| compound | space group | system | method | remark | energy of substitution [eV] |
|---|---|---|---|---|---|
| Ta2V3Rh | P63/mmc, No. 194 | Hf_Ta defect, 1/12 substitution | PBEsol | - | -0.1 |
| 1T-TiS2 | P-3m1 | Bi substituting for S, 1 in 18 | optB88-vdW | doubtful: it includes the strain energy of another functional's geometry | 2.2 |
| B2 PdAl | Pm-3m, No. 221 | Ge_Pd defect, 1/16 substitution | SOGGA11 | doubtful | 2.2 |
| PtSi2 | Fm-3m, No. 225 | Al_Pt defect, 1/16 substitution | HSE06 | - | 3.5 |
| SrMg2N2 | P4mm, No. 99 | Si_N defect (site 2 of 2), 1/16 substitution | MACE-MPA-0 (machine-learned potential) | - | 1.6 |
| In3AlAsSb3 | P3m1, No. 156 | S_As defect, 1/4 substitution | PBEsol | - | -0.1 |
| Zr3GeN2 | P63/mmc, No. 194 | Hf_Zr defect (3-fold site), 1/18 substitution | PET-OMat-S (machine-learned potential) | - | 0.1 |
| ordered Ga0.4Al0.6N | I-4m2, No. 119 | Pb_Al defect (site 1 of 2), 1/15 substitution | r2SCAN | - | 6.6 |
| HfTa2NbC4 | Pmm2 | Zr substituting for Ta (site 2 of 2), 1 in 8 | HSE06 | - | -0.7 |
| Rh4Co5 | I4/mmm, No. 139 | Zn_Co defect (next to 8 Co and 4 Rh), 1/15 substitution | r2SCAN+rVV10 | - | -0.2 |
| W2MoGe3Si3 | Fmm2, No. 42 | Ga_Si defect (next to 1 Ge, 4 Mo, 4 Si and 1 W), 1/12 substitution | r2SCAN-L | doubtful: it includes the strain energy of another functional's geometry | 0.3 |
| InGa2AlAs4 | P-42m | Mg substituting for In, 1 in 4 | PBEsol | doubtful | 0.1 |